Q: What does DFT (r2SCAN) give for Ba2N [No. 166]?
A: The energy of formation is -0.59 eV per atom.